{"formula": "low-density amorphous InGaZnO4 (5.53 g/cm³)", "case": "12 non-hydroxyl O atoms (those within 4 Å of the defect) at interstitial H (charge -1; as a hydroxyl; nearest metals In at 2.5 Å, In at 2.7 Å, Ga at 2.9 Å, In at 3.0 Å and Ga at 3.0 Å)", "xc": "r2SCAN meta-GGA", "remark": "not checked against measurements; a learned potential made the glass; it may ionize in a larger cell; metals trap two of the electrons, and in HSE06 such forms are almost never as stable as charge +1; without the cell's charged background, about 0.2 eV higher per unit of positive charge", "mean O 1s ΔBE (initial state, same atoms, defective minus defect-free) [eV]": -0.06}
{"formula": "amorphous InGaZnO_x (In/Ga/Zn molar ratio 1/1/2)", "case": "18 O atoms (those within 4 Å of the defect) at an O vacancy holding two H (charge 0; as two H on metals; the missing O was bonded to 3 In and 1 Zn; nearest metals In at 2.1 Å, Zn at 2.3 Å, In at 2.5 Å, In at 2.6 Å and Zn at 3.4 Å)", "xc": "r2SCAN meta-GGA", "remark": "not checked against measurements; a learned potential made the glass; includes a lasting rearrangement of the glass", "mean O 1s ΔBE (initial state, same atoms, defective minus defect-free) [eV]": -0.06}
{"formula": "amorphous InGaZnO_x (In/Ga/Zn molar ratio 5/1/3)", "case": "11 non-hydroxyl O atoms (those within 4 Å of the defect) at interstitial H (charge -1; as a hydroxyl; nearest metals Zn at 2.4 Å, In at 2.6 Å, Zn at 2.6 Å, In at 2.7 Å and Zn at 2.9 Å)", "xc": "r2SCAN meta-GGA", "remark": "not checked against measurements; a learned potential made the glass; it may ionize in a larger cell; metals trap two of the electrons, and in HSE06 such forms are almost never as stable as charge +1; includes a lasting rearrangement of the glass; without the cell's charged background, about 0.2 eV higher per unit of positive charge", "mean O 1s ΔBE (initial state, same atoms, defective minus defect-free) [eV]": -0.16}
{"formula": "a-In-Ga-O (cation ratio In:Ga = 3:1)", "case": "11 non-hydroxyl O atoms (those within 4 Å of the defect) at interstitial H (charge -1; as a hydroxyl; nearest metals In at 2.6 Å, In at 2.6 Å, In at 2.6 Å, In at 2.8 Å and In at 3.1 Å)", "xc": "r2SCAN meta-GGA", "remark": "not checked against measurements; a learned potential made the glass; it may ionize in a larger cell; metals trap two of the electrons, and in HSE06 such forms are almost never as stable as charge +1; includes a lasting rearrangement of the glass; without the cell's charged background, about 0.2 eV higher per unit of positive charge", "mean O 1s ΔBE (initial state, same atoms, defective minus defect-free) [eV]": -0.29}
{"formula": "amorphous In-Ga-Zn oxide (In:Ga:Zn = 2:1:1)", "case": "13 O atoms (those within 4 Å of the defect) at an O vacancy (charge +2; the missing O was bonded to 1 In, 1 Ga and 2 Zn; nearest metals Zn at 1.9 Å, Ga at 2.0 Å, In at 2.0 Å, Zn at 2.7 Å and Zn at 3.7 Å)", "xc": "r2SCAN meta-GGA", "remark": "not checked against measurements; a learned potential made the glass; includes a lasting rearrangement of the glass; without the cell's charged background, about 0.2 eV higher per unit of positive charge", "mean O 1s ΔBE (initial state, same atoms, defective minus defect-free) [eV]": 0.33}
{"formula": "a-In-Zn-O (cation ratio In:Zn = 1:3)", "case": "11 O atoms (those within 4 Å of the defect) at interstitial H (charge -1; as H on metal; nearest metals Zn at 1.7 Å, Zn at 1.7 Å, Zn at 2.5 Å, Zn at 2.7 Å and Zn at 2.8 Å)", "xc": "r2SCAN meta-GGA", "remark": "not checked against measurements; a learned potential made the glass; usually not the lowest form at this charge; without the cell's charged background, about 0.2 eV higher per unit of positive charge", "mean O 1s ΔBE (initial state, same atoms, defective minus defect-free) [eV]": -0.20}
{"formula": "a-In-Zn-O (cation ratio In:Zn = 5:1)", "case": "17 non-hydroxyl O atoms (those within 4 Å of the defect) at an O vacancy holding two H (charge +2; as one H on metal and a hydroxyl; the missing O was bonded to 3 In; nearest metals In at 2.1 Å, In at 2.1 Å, In at 2.3 Å, In at 3.4 Å and In at 3.6 Å)", "xc": "r2SCAN meta-GGA", "remark": "not checked against measurements; a learned potential made the glass; includes a lasting rearrangement of the glass; without the cell's charged background, about 0.2 eV higher per unit of positive charge", "mean O 1s ΔBE (initial state, same atoms, defective minus defect-free) [eV]": 0.14}
{"formula": "amorphous InGaZnO_x (In/Ga/Zn molar ratio 4/2/3)", "case": "16 O atoms (those within 4 Å of the defect) at an O vacancy holding two H (charge 0; as two H on metals; the missing O was bonded to 3 In; nearest metals In at 2.0 Å, In at 2.2 Å, In at 2.3 Å, Ga at 3.0 Å and Zn at 3.1 Å)", "xc": "r2SCAN meta-GGA", "remark": "not checked against measurements; a learned potential made the glass", "mean O 1s ΔBE (initial state, same atoms, defective minus defect-free) [eV]": 0.00}